DFT results

gaseous RhH(CO)4 (10 Pa in 100 Pa of N2) was studied in unimolecular rate theory on ωB97M(2)//PBE0-D3(BJ) (remark: the same calculation in ωB97M-V missed its lab check on main-group rates), where its upper-limit log10 k_tot (k_tot in s⁻¹), single-step unimolecular dissociation, all channels, 100 °C equals 3.7, its upper-limit log10 k_tot (k_tot in s⁻¹), single-step unimolecular dissociation, all channels, 200 °C equals 5.2, its upper-limit log10 k_tot (k_tot in s⁻¹), single-step unimolecular dissociation, all channels, 300 °C equals 5.9 and its upper-limit log10 k_tot (k_tot in s⁻¹), single-step unimolecular dissociation, all channels, 400 °C equals 6.3. Within HISS, one H substituting for O in amorphous In-Ga-Zn oxide (In:Ga:Zn = 4:1:1) (remark: a learned potential made the glass; not checked against measurements; in r2SCAN it would probably ionise first at some sites) is found to have a site-to-site spread (SD) of the lowest single-jump barrier, metal-site H to OH, q = +1 of 0.32 eV and a standard deviation of the easiest single hop's barrier height over sites, for H hopping from metal to metal in charge state +1 of 0.77 eV. Within PBEsol on rescaled r²SCAN geometries, a self-supporting film (orientation (111), thickness 1.11 nm) of cubic Ir [Fm-3m] (number of atomic layers N = 5) is found to have a highest atom-resolved magnetic moment of 0.00 Bohr magnetons. Within optB88-vdW//rev-vdW-DF2, splitting of chemisorbed CH2CH into adsorbed C2H2 and a hydrogen adatom on Si-terminated Mo3Si(110) (remark: the same calculation in rev-vdW-DF2 missed its lab check) is found to have an activation barrier relative to the adsorbed reactant of 0.80 eV. Within DD-PBE0 on HSE06 geometries, C at an interstitial site adjacent to C at an interstitial site in c-Si (charge -1, spin 1/2, about Cs symmetry, nucleus: Si with 4 Si at 2.31 to 2.36 Å, 3.35 Å from the atom with the most spin, mean of 2 alike) is found to have a spin density integrated over the atom's Voronoi cell of 0.038 electrons. Within r²SCAN-D4//ωB97X-D3(BJ), gaseous MoHCl2 (name: dichlorohydridomolybdenum) (remark: not checked against measurements) is found to have a vertical ionization potential of 8.80 eV, an AIE of 8.65 eV, a vertical electron affinity of 1.72 eV, an adiabatic electron affinity EA_ad of 2.33 eV and an anion vertical detachment energy of 2.81 eV. the reaction NiH(tmeda)Cl* → Ni(tmeda)Cl* + H* on Al/Ni-terminated NiAl(110) (tmeda: tetramethylethylenediamine) was studied in harmonic transition-state theory on RPBE//rev-vdW-DF2 (remark: further bonds break past the saddle), where its log10 k_fwd (s⁻¹) at 200 °C equals 8.0, its log10 k_fwd (s⁻¹) at 300 °C equals 8.9, its log10 k_fwd (s⁻¹) at 400 °C equals 9.6 and its log10 of the reverse rate constant in s⁻¹ at 300 °C, per site at unit coverages equals 10.9. A Zn atom (bonded to 3 O and 1 H; to 4 O without the defect; 1.72 Å from the defect) at an O vacancy holding one H (charge -1; as H on metal; the missing O was bonded to 2 In and 2 Zn; nearest metals Zn at 1.7 Å, Zn at 1.9 Å, In at 2.7 Å, In at 2.7 Å and Ga at 3.2 Å) in a-InGaZnO4 cooled at a rate of 270 × 10¹² K/s was studied in DFT (r2SCAN) (remark: not checked against measurements; a learned potential made the glass; metals trap two of the electrons, and in HSE06 such forms are almost never as stable as charge +1; includes a lasting rearrangement of the glass; without the cell's charged background, about 0.2 eV higher per unit of positive charge; with the core hole its sign may differ), where its Zn 1s XPS binding energy shift (initial-state approximation) referenced to the mean of all Zn sites in the defect-free film equals 0.65 eV and its initial-state ΔBE(Zn 1s) vs. the same atom without the defect equals 0.70 eV. Ti-doped wurtzite Zn0.67Mg0.33O with Ti on 2.08% of cation sites and charge-compensating vacancies on 2.08% of cation sites (zero stress, single Zn30Mg16TiO48 SQS, homogeneous polarization switching via the nonpolar h-BN-like phase) was studied in DFT (r2SCAN) (remark: the same calculation in r2SCAN+rVV10 missed its lab check; real films switch at far lower fields), where its intrinsic coercive field from the maximum slope of the switching path, forward equals 10.2 MV/cm and its Ec,int from the path's maximum slope, backward direction equals 6.2 MV/cm. ZnO:In (P6_3mc, N_In = 5.9×10²⁰ cm⁻³, substitutional on 1.39% of the Zn sublattice) (without spin-orbit coupling, periodic arrangement of neutral dopant atoms, undoped bulk r2SCAN cell dimensions) was studied in TASK on r²SCAN geometries (remark: the same calculation in HSE06 missed its lab check), where its EF − EV equals 2.732 eV, its absorption-edge blueshift equals 0.759 eV, its optical (conductivity) effective mass of electrons equals 0.403 m_0 and its unscreened plasma frequency equals 1.42 eV. Within ωB97M-V//ωB97X-D3(BJ), gaseous MgCl(NMe2) (name: chloro(dimethylamido)magnesium) is found to have a proportion of N 2p character in the vertically ionised molecular orbital of 77 %, a proportion of H 1s character in the vertically ionised molecular orbital of 18 % and a r_rms of the orbital vacated on vertical ionisation of 1.5 Å. Within ωB97X-D3(BJ), gaseous ReO2 (name: rhenium dioxide) is found to have a harm. freq. (mode 1/3, ascending) of 268 cm^-1, a harm. freq. (mode 2/3, ascending) of 997 cm^-1 and a harm. freq. (mode 3/3, ascending) of 1065 cm^-1.